{"compound": "Cu4Ni2Ca(100) slab", "space_group": "I4/mmm", "system": "9.3 Å film", "method": "PBEsol", "electronic density of states near the Fermi level (within about 0.2 eV) [states/eV per atom]": 0.692}
{"compound": "RuY3O7", "space_group": "C222_1", "method": "HSE06", "remark": "not the ground state", "calculated widest gap in the density of states around E_F [eV]": 2.137, "calculated gap between the highest occupied and lowest unoccupied levels [eV]": 2.137, "largest local magnetic moment (spin contribution) [μB]": 1.826}